First-principles data

Task: estimate the r2SCAN+rVV10 result for the reaction Si-O + NH3 → Si-NH2 + H-O of one molecule with one Si-O bond in Zn<sub>2</sub>SiO<sub>4</sub> glass (one scissile bond (1.63 Å, chosen for a low TS), attacked Si center bound to 4 O, leaving-group O to 1 Si and 2 Zn at 112° and 141° to the scissile bond) (remark: not checked against measurements; a learned potential made the glass; other bonds change too; the search is unsure in glasses with a metal; includes a lasting rearrangement of the glass).
Answer: energy of the molecule beside the bond before it reacts (relative to the free gas and the empty glass) -0.90 eV